Relaxed structures from a DFT study of interstitial H in amorphous In-Y oxide (In:Y = 5:1)

They can include metastable forms and reference structures, such as a clean host or a free molecule. Learned potentials proposed many of the starting structures, and made any amorphous part.

A periodic cell (HIn50O90Y10, charge +1), relaxed in r2SCAN:
151
Lattice="12.6513 0 0 0 12.6513 0 0 0 12.6513" pbc="T T T"
In 7.196 10.299 0.002
In 10.963 5.805 0.104
O 11.585 10.378 0.061
O 1.237 12.056 0.077
O 8.098 12.141 0.127
O 10.015 3.825 0.227
O 3.095 9.662 0.212
O 6.529 8.081 0.257
O 8.98 9.195 0.268
In 10.238 12.096 0.256
O 3.581 4.388 0.452
O 6.001 3.049 0.809
In 7.056 1.157 0.92
In 2.092 5.914 0.918
O 5.42 10.721 0.935
In 4.561 8.369 0.996
Y 1.028 9.832 1.035
O 11.584 0.995 1.245
O 0.021 5.221 1.248
In 8.27 7.251 1.189
O 3.212 0.972 1.425
In 12.021 3.151 1.393
O 7.472 5.288 1.412
O 1.201 7.716 1.434
O 10.612 7.211 1.677
In 10.477 9.374 1.693
O 3.959 6.564 1.889
In 1.035 0.391 1.994
O 9.985 11.343 2.19
Y 5.323 4.628 2.293
O 8.606 1.657 2.444
In 8.722 3.888 2.393
O 1.939 11.211 2.561
O 6.109 0.404 2.818
In 12.515 6.928 2.825
O 0.826 2.477 2.899
O 10.71 3.683 2.887
O 12.15 9.287 2.933
In 5.759 10.892 2.951
In 10.433 0.574 3.079
O 8.338 8.182 3.057
O 4.969 8.859 3.059
In 4.075 0.872 3.297
O 1.771 5.87 3.395
O 4.014 3.088 3.623
O 6.901 3.555 3.636
In 2.084 3.925 3.692
O 12.454 12.593 3.742
O 5.604 5.995 4.134
O 8.999 5.294 4.186
In 6.497 7.976 4.199
Y 3.425 7.236 4.269
O 4.278 11.501 4.281
Y 7.38 1.58 4.435
In 11.637 10.626 4.452
O 11.538 6.523 4.59
In 9.627 7.357 4.576
In 2.181 11.117 4.614
O 6.816 10.189 4.68
O 2.495 0.785 4.801
O 10.625 1.767 4.814
O 9.983 11.882 4.808
In 10.329 3.842 4.941
O 2.221 8.957 4.915
Y 0.362 1.744 5.063
In 7.174 4.983 5.268
O 10.238 9.245 5.448
O 7.764 7.159 5.617
O 5.556 1.363 5.678
O 1.992 3.387 5.738
In 8.575 10.643 5.72
In 3.769 2.318 5.794
In 4.919 10.241 5.849
O 8.429 3.164 5.927
O 4.966 8.2 5.866
O 0.467 10.909 5.942
O 12.113 3.778 5.982
O 7.988 0.113 6.198
O 3.009 6.262 6.302
In 10.078 0.659 6.489
Y 11.829 5.967 6.715
In 1.512 9.134 6.939
O 3.083 10.628 6.864
O 12.29 1.156 7.056
O 12.594 7.864 7.349
O 9.943 7.004 7.407
In 6.441 0.656 7.494
O 7.041 5.156 7.485
O 8.36 9.538 7.539
O 5.692 11.215 7.517
In 2.388 4.683 7.56
O 10.558 11.573 7.635
O 4.043 3.19 7.651
In 7.78 7.331 7.652
In 4.189 7.351 7.699
Y 10.753 9.147 7.832
In 0.092 11.952 7.832
In 8.632 3.449 8.035
O 10.521 4.471 7.975
In 12.043 2.964 8.126
O 9.788 1.641 8.369
O 0.576 5.431 8.389
O 2.125 0.203 8.472
O 5.921 8.184 8.645
O 0.172 10.021 8.606
In 3.795 11.539 8.578
O 6.852 2.463 8.686
In 5.609 4.224 8.792
O 2.572 8.274 8.752
O 3.976 5.6 8.908
In 6.94 10.256 8.86
O 4.885 0.668 9.001
O 1.551 3.163 9.005
H 1.633 0.045 9.32
O 7.555 12.311 9.312
In 3.255 2.003 9.355
In 9.684 12.358 9.438
In 10.037 5.921 9.523
Y 0.516 7.289 9.648
O 8.28 7.211 9.677
O 11.026 7.914 9.8
O 0.107 12.332 9.991
O 8.892 4.189 10.098
O 10.161 10.384 10.078
O 11.866 2.68 10.195
In 6.487 1.17 10.446
O 4.534 3.268 10.549
O 3.913 10.792 10.454
In 0.657 4.167 10.736
In 6.342 7.536 10.717
O 7.279 9.532 10.73
In 12.25 10.408 10.665
O 6.118 5.424 10.755
O 11.765 5.628 10.832
In 2.979 8.97 10.789
In 9.367 8.599 10.935
In 9.973 2.598 11.085
In 3.95 5.36 11.1
O 10.415 0.556 11.202
O 2.747 1.158 11.23
O 0.937 8.906 11.234
O 1.882 5.82 11.283
O 4.305 7.494 11.441
In 0.56 1.022 11.475
O 7.892 2.174 11.663
Y 7.6 4.393 11.977
O 9.1 6.498 12.013
O 5.401 0.651 12.152
O 0.708 2.856 12.434
Y 3.589 11.888 12.462
In 4.048 2.387 12.568

A periodic cell (HIn50O90Y10, charge +1), relaxed in HSE06:
151
Lattice="12.6513 0 0 0 12.6513 0 0 0 12.6513" pbc="T T T"
O 11.611 10.405 0.037
In 10.973 5.795 0.076
O 1.268 12.06 0.116
O 10.086 3.809 0.172
O 6.534 8.075 0.25
O 8.99 9.182 0.244
O 3.107 9.658 0.216
O 8.108 12.143 0.154
In 10.253 12.125 0.258
O 3.577 4.383 0.442
In 7.054 1.15 0.935
O 5.983 3.017 0.861
In 2.096 5.912 0.927
O 5.454 10.723 0.941
In 4.572 8.358 0.993
Y 1.05 9.842 1.047
O 0.02 5.207 1.233
In 8.274 7.244 1.174
O 11.561 0.988 1.28
O 3.218 0.963 1.428
In 11.981 3.142 1.403
O 7.49 5.264 1.405
O 1.196 7.715 1.419
O 10.636 7.231 1.625
In 10.516 9.388 1.633
O 3.959 6.561 1.875
In 1.022 0.388 2.02
O 10 11.335 2.171
Y 5.315 4.623 2.305
In 8.676 3.886 2.444
O 8.578 1.652 2.483
O 1.916 11.206 2.587
O 6.08 0.396 2.839
In 12.507 6.935 2.795
O 0.808 2.485 2.911
O 10.658 3.679 2.884
O 12.146 9.313 2.916
In 5.73 10.887 2.961
In 10.411 0.554 3.098
O 8.307 8.124 3.051
O 4.965 8.853 3.051
In 4.056 0.88 3.296
O 1.774 5.864 3.391
O 3.987 3.092 3.637
O 6.88 3.57 3.669
In 2.058 3.924 3.724
O 12.441 12.598 3.748
O 5.606 5.999 4.137
O 9.004 5.287 4.242
In 6.481 7.973 4.201
Y 3.416 7.237 4.293
O 4.264 11.486 4.299
Y 7.336 1.582 4.456
In 11.633 10.626 4.452
O 11.53 6.593 4.557
In 9.605 7.368 4.568
In 2.179 11.098 4.625
O 6.807 10.187 4.676
O 2.497 0.79 4.795
O 10.64 1.745 4.83
O 9.98 11.873 4.815
In 10.31 3.804 4.951
O 2.215 8.949 4.954
Y 0.35 1.73 5.066
In 7.169 4.997 5.284
O 10.227 9.251 5.446
O 7.753 7.178 5.624
O 5.543 1.365 5.716
In 8.565 10.641 5.71
In 3.758 2.312 5.802
O 1.987 3.375 5.758
O 8.424 3.134 5.926
O 12.116 3.819 5.922
O 4.954 8.215 5.867
In 4.916 10.248 5.868
O 0.466 10.937 5.935
O 7.972 0.103 6.191
O 3.048 6.246 6.305
In 10.056 0.669 6.504
Y 11.813 6 6.661
O 3.088 10.626 6.894
In 1.497 9.161 6.967
O 12.289 1.22 7.085
O 9.947 7.021 7.41
O 12.598 7.861 7.372
In 6.449 0.651 7.511
O 7.043 5.15 7.476
O 8.362 9.552 7.538
O 5.688 11.209 7.536
In 2.419 4.692 7.564
O 10.568 11.6 7.644
O 4.048 3.194 7.651
In 7.791 7.335 7.654
In 4.191 7.358 7.701
Y 10.756 9.155 7.83
In 0.077 12.003 7.837
O 10.507 4.472 7.918
In 8.637 3.428 8.028
In 12.148 3.091 8.087
O 0.548 5.384 8.3
O 9.69 1.594 8.374
O 2.131 0.229 8.484
O 5.935 8.17 8.639
O 0.157 10.064 8.567
In 3.793 11.561 8.588
O 6.845 2.469 8.691
O 2.569 8.255 8.748
In 5.615 4.224 8.79
O 4 5.605 8.908
In 6.945 10.248 8.859
O 4.891 0.673 9.01
O 1.608 3.213 9.057
H 1.637 0.05 9.321
O 7.538 12.297 9.333
In 3.278 2.017 9.37
In 9.662 12.346 9.439
In 10.054 5.915 9.478
Y 0.512 7.24 9.633
O 8.291 7.204 9.675
O 11.034 7.906 9.796
O 0.147 12.313 10.016
O 11.868 2.711 10.12
O 8.918 4.195 10.074
O 10.164 10.37 10.06
In 6.504 1.187 10.452
O 3.865 10.795 10.451
O 4.551 3.275 10.556
In 12.25 10.387 10.637
In 6.342 7.53 10.714
O 7.272 9.526 10.727
In 0.651 4.134 10.788
O 6.131 5.425 10.77
O 11.781 5.626 10.803
In 2.973 8.963 10.786
In 9.368 8.587 10.914
In 10.002 2.596 11.041
In 3.959 5.353 11.1
O 10.398 0.553 11.187
O 2.775 1.169 11.245
O 0.936 8.885 11.181
O 1.887 5.784 11.28
O 4.305 7.493 11.423
In 0.619 0.984 11.488
O 7.9 2.197 11.665
Y 7.653 4.411 11.956
O 9.098 6.473 12.021
O 5.419 0.652 12.147
O 0.646 2.806 12.433
Y 3.612 11.889 12.463
In 4.074 2.385 12.582
In 7.216 10.3 12.648

A periodic cell (HIn50O90Y10, charge +1), relaxed in r2SCAN:
151
Lattice="12.6513 0 0 0 12.6513 0 0 0 12.6513" pbc="T T T"
In 10.965 5.745 0.136
O 2.967 9.61 0.115
O 10.046 3.761 0.212
O 6.541 8.029 0.238
O 8.024 12.085 0.198
O 8.996 9.159 0.262
O 11.505 10.357 0.28
O 3.56 4.386 0.397
In 10.138 12.101 0.422
O 6.022 3.069 0.758
O 5.353 10.651 0.813
In 7.025 1.152 0.949
In 4.532 8.383 0.905
In 2.086 5.881 0.96
O 0.025 5.16 1.231
In 8.3 7.209 1.162
Y 0.96 9.819 1.17
O 11.499 0.976 1.341
O 3.132 0.892 1.376
In 11.98 3.119 1.444
O 7.518 5.266 1.389
O 1.115 7.683 1.375
O 10.595 7.164 1.659
O 3.936 6.598 1.834
In 10.306 9.333 1.898
In 0.974 0.403 1.959
Y 5.291 4.644 2.239
O 9.836 11.33 2.333
O 8.555 1.658 2.523
In 8.688 3.884 2.468
O 1.86 11.216 2.539
O 6.056 0.444 2.788
In 12.488 6.896 2.818
In 5.703 10.944 2.83
O 0.818 2.496 2.914
O 10.68 3.726 2.932
O 8.425 8.205 3.036
O 4.965 8.893 2.969
O 12.091 9.283 2.982
In 10.364 0.583 3.188
In 4.023 0.974 3.287
O 4.007 3.111 3.283
O 1.785 5.813 3.35
O 6.856 3.586 3.654
In 2.172 3.879 3.782
O 12.409 12.604 3.75
O 5.587 6.038 4.051
In 6.489 8.015 4.096
Y 3.426 7.236 4.208
O 4.264 11.54 4.171
O 8.964 5.328 4.25
Y 7.234 1.611 4.5
In 11.665 10.657 4.516
O 11.554 6.599 4.597
O 6.832 10.243 4.559
In 2.195 11.112 4.591
O 2.377 0.718 4.687
In 9.599 7.372 4.739
O 2.116 8.908 4.8
O 10.619 1.817 4.891
O 10.025 11.937 4.921
Y 0.284 1.797 5.026
In 10.291 3.886 5.004
In 7.101 5.016 5.269
O 10.204 9.331 5.433
O 7.633 7.205 5.587
O 5.394 1.284 5.723
In 8.537 10.699 5.679
O 2.026 3.242 5.782
O 4.93 8.249 5.785
In 5.018 10.308 5.76
O 8.381 3.164 5.948
O 12.11 3.926 5.978
O 0.493 10.937 5.994
O 7.977 0.146 6.22
O 3.046 6.225 6.226
In 3.422 1.696 6.273
In 10.115 0.668 6.581
O 3.172 10.658 6.613
Y 11.843 6.118 6.703
In 1.639 9.132 6.86
O 12.269 1.326 7.095
O 9.902 7.133 7.067
In 6.416 0.634 7.529
In 2.469 4.646 7.506
O 7.017 5.16 7.475
O 12.587 8.136 7.527
O 8.323 9.598 7.525
O 5.655 11.22 7.516
In 4.245 7.311 7.619
In 7.765 7.324 7.615
O 4.044 3.14 7.682
O 10.777 11.559 7.698
O 2.422 0.574 7.844
Y 10.621 9.175 7.819
In 0.357 12.191 7.81
In 8.631 3.418 8.045
O 10.491 4.577 8.001
In 12.172 3.188 8.132
O 0.613 5.444 8.24
O 9.719 1.59 8.454
In 3.622 11.565 8.478
O 5.934 8.166 8.619
O 1.515 10.581 8.558
O 6.854 2.432 8.716
O 2.609 8.134 8.691
In 5.604 4.165 8.787
O 4.019 5.582 8.871
In 6.86 10.249 8.868
O 4.909 0.606 9.081
O 1.576 3.245 9.12
In 3.252 1.971 9.376
H 1.228 10.087 9.354
O 7.617 12.238 9.354
In 9.773 12.295 9.459
O 8.3 7.163 9.61
In 9.991 5.815 9.689
Y 0.505 7.175 9.665
O 10.963 7.756 9.674
O 12.593 12.353 9.873
O 8.868 4.079 10.127
O 10.311 10.292 10.073
O 11.877 2.674 10.19
O 3.978 10.772 10.354
In 6.505 1.069 10.473
O 4.497 3.255 10.581
In 6.375 7.481 10.681
In 3.02 8.959 10.676
O 7.347 9.468 10.696
O 6.133 5.383 10.764
O 0.881 9.12 10.751
In 0.692 4.116 10.901
O 11.814 5.58 10.868
In 9.416 8.546 10.927
In 12.21 10.69 11.025
In 9.984 2.497 11.086
In 3.945 5.35 11.07
O 2.712 1.083 11.197
O 10.439 0.44 11.296
In 0.561 1.025 11.324
O 1.876 5.849 11.281
O 4.328 7.497 11.392
O 7.913 2.069 11.695
O 9.155 6.47 11.939
Y 7.562 4.283 11.998
O 5.361 0.641 12.185
Y 3.541 11.846 12.37
O 0.697 2.736 12.496
In 4.021 2.364 12.585
In 7.188 10.22 12.621
O 1.075 11.966 12.591

A periodic cell (HIn50O90Y10, charge +1), relaxed in HSE06:
151
Lattice="12.6513 0 0 0 12.6513 0 0 0 12.6513" pbc="T T T"
O 1.12 12.001 0.012
In 10.977 5.744 0.131
O 2.982 9.616 0.127
O 10.086 3.763 0.191
O 6.548 8.03 0.226
O 9.005 9.158 0.242
O 8.034 12.083 0.23
O 11.532 10.382 0.254
O 3.56 4.386 0.391
In 10.15 12.121 0.416
O 6.026 3.065 0.773
O 5.383 10.659 0.823
In 4.545 8.38 0.906
In 7.021 1.146 0.957
In 2.089 5.888 0.963
In 8.305 7.209 1.149
O 0.025 5.161 1.24
Y 0.98 9.833 1.184
O 3.152 0.899 1.384
O 11.482 0.982 1.351
O 7.543 5.255 1.38
O 1.118 7.69 1.383
In 11.969 3.118 1.452
O 10.615 7.181 1.635
O 3.939 6.598 1.819
In 10.337 9.341 1.852
In 0.979 0.398 1.987
Y 5.289 4.641 2.246
O 9.872 11.327 2.313
O 8.536 1.658 2.549
In 8.665 3.883 2.495
O 1.848 11.211 2.578
O 6.043 0.442 2.801
In 12.491 6.898 2.81
In 5.687 10.94 2.842
O 0.812 2.495 2.919
O 10.65 3.705 2.93
O 8.414 8.167 3.028
O 4.978 8.887 2.962
O 12.089 9.308 2.968
In 10.356 0.579 3.188
In 4.021 0.983 3.287
O 4.002 3.118 3.283
O 1.802 5.804 3.351
O 6.849 3.596 3.673
In 2.169 3.872 3.782
O 12.401 12.615 3.751
O 5.595 6.04 4.046
In 6.49 8.01 4.093
Y 3.432 7.229 4.23
O 4.269 11.531 4.191
O 8.975 5.317 4.281
Y 7.211 1.617 4.514
In 11.666 10.663 4.509
O 11.558 6.627 4.587
O 6.826 10.238 4.561
In 2.208 11.106 4.614
O 2.394 0.725 4.689
In 9.597 7.374 4.731
O 2.136 8.901 4.833
O 10.631 1.796 4.895
O 10.02 11.927 4.918
Y 0.284 1.786 5.028
In 10.278 3.852 5.005
In 7.105 5.026 5.271
O 10.198 9.336 5.422
O 7.633 7.209 5.587
In 8.532 10.692 5.66
O 5.387 1.298 5.75
O 2.021 3.242 5.775
O 4.932 8.251 5.789
In 5.016 10.3 5.774
O 8.386 3.15 5.953
O 12.083 3.927 5.982
O 0.491 10.951 5.984
O 7.963 0.135 6.211
O 3.079 6.212 6.233
In 3.414 1.704 6.282
In 10.11 0.653 6.572
O 3.178 10.661 6.629
Y 11.828 6.115 6.689
In 1.628 9.144 6.867
O 9.901 7.139 7.049
O 12.277 1.33 7.098
In 6.414 0.625 7.531
In 2.472 4.653 7.504
O 7.009 5.152 7.463
O 12.581 8.133 7.519
O 8.33 9.603 7.513
O 5.653 11.208 7.53
In 4.244 7.316 7.625
In 7.772 7.308 7.611
O 4.027 3.147 7.687
O 10.79 11.57 7.718
Y 10.614 9.163 7.798
In 0.343 12.203 7.832
O 2.427 0.583 7.856
In 8.634 3.404 8.046
O 10.482 4.582 8.01
In 12.173 3.198 8.122
O 0.615 5.455 8.206
O 9.693 1.567 8.422
O 1.488 10.584 8.54
In 3.618 11.577 8.479
O 5.949 8.151 8.609
O 6.848 2.435 8.71
O 2.617 8.149 8.687
In 5.597 4.162 8.776
O 4.032 5.585 8.871
In 6.88 10.239 8.854
O 4.911 0.615 9.078
O 1.575 3.262 9.12
H 1.227 10.091 9.339
In 3.25 1.984 9.381
O 7.604 12.233 9.36
In 9.744 12.295 9.45
Y 0.499 7.169 9.642
O 8.3 7.151 9.604
In 9.994 5.804 9.699
O 10.956 7.751 9.664
O 12.635 12.331 9.922
O 8.871 4.071 10.13
O 10.284 10.282 10.056
O 11.861 2.685 10.16
O 3.912 10.796 10.358
In 6.504 1.081 10.467
O 4.499 3.263 10.575
In 6.365 7.477 10.673
In 3.011 8.968 10.684
O 0.879 9.112 10.726
O 7.331 9.466 10.69
O 6.13 5.388 10.78
In 0.677 4.105 10.894
O 11.821 5.588 10.863
In 9.4 8.531 10.907
In 12.173 10.641 10.982
In 9.996 2.503 11.092
In 3.943 5.352 11.066
O 2.728 1.107 11.208
O 10.4 0.44 11.274
O 1.876 5.824 11.28
In 0.598 0.998 11.363
O 4.324 7.507 11.377
O 7.907 2.074 11.695
O 9.173 6.476 11.939
Y 7.56 4.275 11.994
O 5.371 0.651 12.179
Y 3.552 11.861 12.378
O 0.648 2.732 12.478
In 4.04 2.373 12.587
In 7.201 10.224 12.614

A periodic cell (HIn50O90Y10, charge -1), relaxed in r2SCAN:
151
Lattice="12.6513 0 0 0 12.6513 0 0 0 12.6513" pbc="T T T"
O 11.573 10.354 0.029
O 1.128 12.099 0.043
O 8.076 12.112 0.115
In 10.991 5.781 0.162
O 3.073 9.658 0.179
In 10.242 12.056 0.229
O 9.996 3.825 0.258
O 6.553 8.052 0.252
O 9.021 9.164 0.273
O 3.607 4.421 0.42
O 6.032 3.067 0.793
In 7.036 1.127 0.946
O 5.426 10.682 0.897
In 2.096 5.886 0.953
In 4.568 8.394 0.952
Y 0.974 9.781 0.979
In 8.315 7.247 1.19
O 11.505 1.022 1.253
O 0.039 5.2 1.286
In 12.032 3.141 1.428
O 7.501 5.303 1.395
O 3.189 0.95 1.454
O 1.192 7.692 1.472
O 10.643 7.204 1.684
In 10.452 9.366 1.756
O 3.95 6.603 1.857
In 1.007 0.402 1.97
O 9.942 11.343 2.159
Y 5.302 4.669 2.256
In 8.705 3.903 2.423
O 1.908 11.177 2.439
O 8.546 1.674 2.488
O 6.066 0.415 2.826
O 0.838 2.495 2.916
O 10.701 3.73 2.895
In 12.523 6.903 2.869
In 5.715 10.918 2.933
O 4.962 8.878 3.028
O 12.149 9.312 2.954
In 10.361 0.575 3.061
O 8.402 8.165 3.081
O 4.032 3.139 3.32
In 4.066 1.002 3.363
O 1.807 5.8 3.406
O 6.878 3.604 3.633
O 12.41 12.586 3.688
In 2.189 3.867 3.814
O 5.58 6.035 4.085
O 8.984 5.322 4.218
In 6.508 8.023 4.157
Y 3.443 7.212 4.256
O 4.23 11.49 4.276
Y 7.253 1.626 4.469
In 11.625 10.672 4.48
In 2.151 11.036 4.472
O 11.559 6.497 4.617
O 2.382 0.684 4.695
O 6.822 10.219 4.656
O 10.642 1.794 4.785
In 9.628 7.365 4.77
O 9.935 11.915 4.758
O 2.209 8.927 4.898
Y 0.292 1.738 5.015
In 10.31 3.87 4.951
In 7.127 5.013 5.264
O 10.235 9.333 5.444
O 7.65 7.15 5.613
O 5.373 1.349 5.671
O 2.016 3.196 5.797
O 4.928 8.202 5.838
In 4.903 10.248 5.848
In 8.55 10.716 5.801
O 8.411 3.176 5.915
O 0.544 10.959 5.902
O 12.063 3.766 6.054
O 7.979 0.224 6.158
In 3.403 1.648 6.317
O 3.023 6.179 6.276
In 10.11 0.655 6.451
Y 11.831 5.979 6.761
In 1.524 9.14 6.949
O 12.317 1.108 7.037
O 3.149 10.481 7.02
O 9.925 7.112 7.063
O 12.612 7.881 7.376
O 5.744 11.333 7.377
In 6.442 0.696 7.492
In 2.412 4.586 7.546
O 7.037 5.11 7.49
O 10.384 11.518 7.516
In 7.8 7.336 7.64
O 8.285 9.536 7.569
O 4.034 3.1 7.712
In 4.178 7.312 7.679
Y 10.776 9.21 7.797
O 2.531 0.455 7.902
In 0.582 12.097 7.854
In 8.625 3.477 8.024
In 11.948 2.91 8.141
O 10.486 4.579 8.051
O 9.89 1.713 8.297
O 0.624 5.399 8.395
O 0.238 10.146 8.52
O 5.943 8.05 8.607
O 6.89 2.443 8.708
In 3.877 11.526 8.671
In 5.593 4.165 8.794
O 2.55 8.176 8.775
O 3.977 5.553 8.892
In 6.839 10.281 8.885
O 4.974 0.64 9.131
O 1.523 3.087 9.053
O 7.657 12.31 9.29
In 3.267 1.949 9.428
In 9.797 12.328 9.365
O 8.332 7.147 9.636
In 10.011 5.838 9.72
Y 0.526 7.241 9.659
O 11.002 7.809 9.665
H 5.206 10.426 9.8
O 12.645 12.453 9.869
O 10.306 10.348 10.025
O 8.855 4.102 10.148
O 11.82 2.719 10.219
O 2.941 11.073 10.442
In 6.576 1.063 10.491
O 4.534 3.285 10.579
In 12.384 10.508 10.616
In 0.68 4.157 10.731
In 6.387 7.527 10.681
In 2.94 9.024 10.742
O 7.451 9.455 10.715
O 6.123 5.431 10.785
O 11.806 5.624 10.899
In 9.456 8.603 10.905
In 3.955 5.393 11.081
O 10.371 0.524 11.181
In 9.965 2.562 11.161
O 0.877 8.871 11.225
O 2.746 1.214 11.306
O 1.887 5.824 11.299
In 0.587 1.051 11.375
O 4.324 7.565 11.381
O 7.898 2.123 11.728
Y 7.548 4.335 12.006
O 9.177 6.499 11.978
O 5.384 0.633 12.184
O 0.678 2.846 12.433
Y 3.48 11.915 12.484
In 4.07 2.402 12.608
In 7.22 10.244 12.629

A periodic cell (HIn50O90Y10, charge -1), relaxed in HSE06:
151
Lattice="12.6513 0 0 0 12.6513 0 0 0 12.6513" pbc="T T T"
O 11.604 10.388 0.011
O 1.175 12.111 0.083
O 10.051 3.812 0.232
In 11.002 5.774 0.156
O 3.093 9.656 0.193
O 8.094 12.106 0.156
In 10.257 12.084 0.227
O 6.562 8.055 0.252
O 9.037 9.154 0.255
O 3.607 4.413 0.41
O 6.037 3.058 0.812
In 2.096 5.888 0.947
O 5.463 10.687 0.915
In 7.041 1.12 0.953
In 4.583 8.383 0.958
Y 1.006 9.789 0.981
In 8.326 7.245 1.181
O 11.489 1.018 1.266
O 0.041 5.186 1.288
In 12.008 3.132 1.428
O 7.527 5.288 1.388
O 3.203 0.948 1.457
O 1.175 7.688 1.453
O 10.663 7.219 1.655
In 10.51 9.379 1.687
O 3.946 6.596 1.841
In 1.012 0.394 1.996
O 9.983 11.335 2.143
Y 5.297 4.667 2.262
O 8.529 1.671 2.513
In 8.679 3.903 2.455
O 1.893 11.168 2.467
O 6.045 0.414 2.842
O 0.826 2.493 2.918
O 10.669 3.713 2.894
In 12.522 6.904 2.857
O 12.152 9.329 2.939
O 4.965 8.868 3.027
In 5.698 10.912 2.95
In 10.351 0.564 3.066
O 8.37 8.102 3.086
O 4.015 3.15 3.315
In 4.059 1.017 3.357
O 1.812 5.799 3.415
O 6.867 3.615 3.649
O 12.405 12.594 3.689
In 2.174 3.864 3.812
O 5.575 6.031 4.089
In 6.498 8.013 4.161
O 8.992 5.309 4.255
Y 3.443 7.2 4.289
O 4.223 11.467 4.298
Y 7.224 1.633 4.479
In 11.621 10.672 4.466
In 2.156 11.016 4.482
O 11.559 6.539 4.607
O 2.398 0.696 4.689
O 6.816 10.209 4.655
O 10.655 1.775 4.79
In 9.617 7.37 4.769
O 9.931 11.907 4.755
O 2.216 8.917 4.93
Y 0.29 1.725 5.016
In 10.291 3.835 4.954
In 7.127 5.021 5.27
O 10.224 9.345 5.436
O 7.638 7.147 5.622
O 5.363 1.362 5.693
O 2.003 3.199 5.79
O 4.92 8.204 5.85
In 8.541 10.712 5.787
O 8.403 3.16 5.912
In 4.897 10.24 5.865
O 0.545 10.969 5.884
O 7.964 0.218 6.145
O 12.03 3.775 6.061
In 3.394 1.661 6.317
O 3.047 6.167 6.295
In 10.091 0.646 6.443
Y 11.812 6 6.749
O 12.317 1.117 7.042
O 9.922 7.144 7.044
In 1.514 9.156 6.961
O 3.148 10.479 7.044
O 12.606 7.893 7.386
O 5.738 11.337 7.375
In 6.437 0.692 7.488
O 7.031 5.093 7.482
O 10.355 11.53 7.525
In 2.406 4.59 7.556
In 7.806 7.346 7.64
O 8.268 9.548 7.564
O 4.023 3.109 7.707
In 4.173 7.31 7.694
Y 10.768 9.214 7.785
O 2.533 0.467 7.905
In 0.586 12.125 7.864
In 8.61 3.482 8.017
O 10.45 4.611 8.038
In 11.896 2.926 8.115
O 9.872 1.721 8.265
O 0.614 5.409 8.357
O 0.218 10.183 8.492
O 5.949 8.022 8.606
O 6.883 2.443 8.695
In 3.881 11.539 8.67
In 5.586 4.162 8.78
O 2.546 8.176 8.779
O 3.987 5.549 8.902
In 6.834 10.285 8.885
O 4.974 0.648 9.126
O 1.56 3.122 9.087
O 7.635 12.316 9.301
In 3.281 1.967 9.431
In 9.757 12.32 9.36
O 8.336 7.141 9.632
Y 0.522 7.226 9.646
In 10.011 5.831 9.734
O 10.998 7.808 9.663
H 5.209 10.395 9.773
O 0.056 12.44 9.907
O 10.297 10.344 10.018
O 8.857 4.097 10.148
O 11.799 2.751 10.167
In 6.566 1.094 10.483
O 3.015 11.065 10.463
O 4.568 3.281 10.575
In 12.364 10.492 10.59
In 0.666 4.143 10.734
In 6.381 7.525 10.679
In 2.945 9.024 10.746
O 7.445 9.453 10.717
O 6.126 5.44 10.813
O 11.815 5.632 10.894
In 9.443 8.595 10.883
In 9.976 2.563 11.148
In 3.962 5.388 11.083
O 10.341 0.522 11.155
O 0.886 8.882 11.189
O 2.784 1.225 11.312
O 1.893 5.795 11.302
In 0.654 1.025 11.398
O 4.323 7.568 11.375
O 7.897 2.126 11.727
Y 7.556 4.331 12.002
O 9.189 6.49 11.98
O 5.405 0.638 12.184
O 0.626 2.821 12.411
Y 3.513 11.918 12.491
In 4.097 2.404 12.613
In 7.241 10.242 12.633
